Calculated properties

- a-HfO2 (6.7 OH/nm²), reaction Hf(NEtMe)4 → HfC12H32N4(H)* (in which the surface's O-H bond parts, with what it took from the surface in brackets; Hf(NEtMe)4 = tetrakis(ethylmethylamido)hafnium) at a full inhibitor layer of aniline (bound by aniline + OH* → C6H6N* + H2O; 4.2 per nm²), less one molecule per cell,, 1.19 nm² slab cell, gas phase at 10 Pa: transition-state theory on optB88-vdW//r2SCAN+rVV10 (remark: not checked against measurements; crowded by its periodic images; one patch of a glass that a learned potential made; the product can fall back, so it assumes a further step that takes 1 s; with estimated vibrations) log10 of the net rate per site in s⁻¹, ignoring competing reactions (150 °C) -1.6, log10 of the net rate per site in s⁻¹, ignoring competing reactions (250 °C) -4.8, log10 of the net rate per site in s⁻¹, ignoring competing reactions (350 °C) -7.0
- a-SiO2 (4.1 OH/nm²), reaction [C8H18O3P]* + Mo(CO)6 → [C8H18O3P]Mo(CO)5* + CO at a full inhibitor layer of octylphosphonic acid (bound by OctPO3H2 + OH* → PC8H18O3* + H2O; 4.1 per nm²), 1.45 nm² slab cell, gas phase at 10 Pa: transition-state theory on rev-vdW-DF2//r2SCAN+rVV10 (remark: not checked against measurements; a higher saddle may lie on the way; one patch of a glass that a learned potential made; the slab has a lower form; with estimated vibrations) log10 of the net rate per site in s⁻¹, ignoring competing reactions (150 °C) -36.6, log10 of the net rate per site in s⁻¹, ignoring competing reactions (250 °C) -29.7, log10 of the net rate per site in s⁻¹, ignoring competing reactions (350 °C) -25.0
- clean Ru(0001), reaction [C6H12BO2]* + Ru(EtCp)2 → EtCp* + [C6H12BO2]Ru(EtCp)* (Ru(EtCp)2 = bis(ethylcyclopentadienyl)ruthenium) at a full inhibitor layer of pinacolborane (bound by HBpin → BC6H12O2* + ½ H2; 2.5 per nm²), 1.57 nm² slab cell, gas phase at 10 Pa: transition-state theory on optB88-vdW//r2SCAN+rVV10 (remark: not checked against measurements; from a constrained structure, not a true saddle; the final products' energy is unknown; with estimated vibrations) log10 of the net rate per site in s⁻¹, ignoring competing reactions (150 °C) -67.4, log10 of the net rate per site in s⁻¹, ignoring competing reactions (250 °C) -54.8, log10 of the net rate per site in s⁻¹, ignoring competing reactions (350 °C) -46.2
- clean W(110), reaction [C6H5N]H* + Mo(NMe2)4 → [C6H5N]Mo(NMe2)3* + HNMe2 (Mo(NMe2)4 = tetrakis(dimethylamido)molybdenum) at a full inhibitor layer of aniline (bound by aniline → C6H6N* + ½ H2; 2.7 per nm²), less one molecule per cell,, 1.48 nm² slab cell, gas phase at 10 Pa: transition-state theory on optB88-vdW//r2SCAN+rVV10 (remark: not checked against measurements; its electronic state is in doubt; with estimated vibrations) log10 of the net rate per site in s⁻¹, ignoring competing reactions (150 °C) -6.0, log10 of the net rate per site in s⁻¹, ignoring competing reactions (250 °C) -6.0, log10 of the net rate per site in s⁻¹, ignoring competing reactions (350 °C) -6.0
- clean Cu(111), reaction [C6H5O]* + HfCl4 → Cl* + [C6H5O]HfCl3 at a full inhibitor layer of phenol (bound by phenol → C6H5O* + ½ H2; 4.7 per nm²), less one molecule per cell,, 1.48 nm² slab cell, gas phase at 10 Pa: transition-state theory on rev-vdW-DF2//r2SCAN+rVV10 (remark: not checked against measurements; no saddle was found; the products lie above the transition state; with estimated vibrations) log10 of the net rate per site in s⁻¹, ignoring competing reactions (150 °C) 4.2, log10 of the net rate per site in s⁻¹, ignoring competing reactions (250 °C) 4.1, log10 of the net rate per site in s⁻¹, ignoring competing reactions (350 °C) 4.1
- clean TiN(100), reaction [C8H17O3P]H* + MoO2Cl2 → [C8H17O3P]MoOCl2(OH)* at a full inhibitor layer of octylphosphonic acid (bound by OctPO3H2 → PC8H18O3* + ½ H2; 5.0 per nm²), less one molecule per cell,, 1.78 nm² slab cell, gas phase at 10 Pa: transition-state theory on optB88-vdW//r2SCAN+rVV10 (remark: not checked against measurements; a higher saddle may lie on the way; from a constrained structure, not a true saddle; its electronic state is in doubt; the product can fall back, so it assumes a further step that takes 1 s; the top may be a constrained point on the way into the layer; with estimated vibrations) log10 of the net rate per site in s⁻¹, ignoring competing reactions (250 °C) -1.1, log10 of the net rate per site in s⁻¹, ignoring competing reactions (400 °C) -3.6, log10 of the net rate per site in s⁻¹, ignoring competing reactions (550 °C) -5.5